Computed values

reduced-density amorphous InGaZnO4 (ρ = 5.53 g cm⁻³), In atom (bonded to 5 O; 2.84 Å from the defect) at interstitial H (charge +1; as a hydroxyl; nearest metals Ga at 2.3 Å, In at 2.8 Å, In at 2.9 Å, In at 3.2 Å and In at 3.3 Å) by HSE06 on r²SCAN geometries (remark: such values missed their lab check, which had only other elements; a learned potential made the glass; the sign means little, as η is near 1) -> C_Q(¹¹⁵In) 118 MHz
amorphous InGaZnO_x (In/Ga/Zn molar ratio 3/1/1), O atom (bonded to 2 In and 2 Ga at 1.84 to 2.51 Å), undefected host, quenched structure no. 4 by HSE06 on r²SCAN geometries (remark: such values missed their lab check; a learned potential made the glass) -> ¹⁷O quadrupole coupling constant (C_Q) 3.21 MHz
pristine (110) facet of rutile-type TiO2, surface O atom (bonded to 3 Ti, and to Hf of the adsorbate; 1.1 Å below the adsorbate-free surface's top heavy atom) beside the adsorbed product of the step HfCl4 → HfCl3* + Cl*, coverage = 0.87/nm2 by HSE06 ΔSCF on r²SCAN+rVV10 geometries (remark: its lab check passed, but had no case like this; the product may have lower forms) -> binding energy Eb of the oxygen 1s level with respect to the vacuum level of the surface without adsorbates (calibrated to one measured line) 536.36 eV, O 1s binding energy shift relative to the substrate peak 0.21 eV
amorphous InGaZnO_x (In/Ga/Zn molar ratio 2/3/1), O atom (bonded to 3 In at 2.05 to 2.13 Å), undefected host, quenched structure no. 2 by HSE06 on r²SCAN geometries (remark: such values missed their lab check; a learned potential made the glass) -> ¹⁷O quadrupole coupling constant (C_Q) -4.24 MHz
gas-phase IrOI2 fragmenting into IrI2 and atomic oxygen by r²SCAN-D4//ωB97X-D3(BJ) (remark: not checked against measurements) -> dissociation energy at 0 K 4.76 eV
decomposition of adsorbed cyclo[CH(SiCl)CHCHCHCH] to adsorbed cyclo[CH(Si)CHCHCHCH] and adsorbed Cl on Si-terminated tetragonal MoSi2(112) by harmonic transition-state theory on r²SCAN+rVV10//rev-vdW-DF2 (remark: the same calculation in rev-vdW-DF2 missed its lab check on barriers; the surface itself rearranges) -> log10(kf/s⁻¹) at 200 °C 8.3, log10(kf/s⁻¹) at 300 °C 9.3, log10(kf/s⁻¹) at 400 °C 9.9, common logarithm of the rate constant of the back reaction in s⁻¹ per site, at 300 °C and unit coverages 6.8
reaction Ir(C2H4)2(acac)* → Ir(C2H4)(acac)* + C2H4* on Ir(211), acac: acetylacetonate by r²SCAN+rVV10//rev-vdW-DF2 (remark: this method puts whole depositions too far uphill) -> reaction energy E_rxn, non-interacting separate adsorbates -2.45 eV
(0001)-oriented β-Si3N4 with surface concentrations of 6.0 × 10¹⁴ NH2/cm² and 6.0 × 10¹⁴ NH/cm², reacted CF3COOH (split into C2F3O2 (with no bond to the surface) and H (on N)), coverage = 0.67/nm2 by r²SCAN on r²SCAN+rVV10 geometries (remark: other products may be lower) -> E_vac(with adsorbate) − E_vac(without adsorbate) 1.05 eV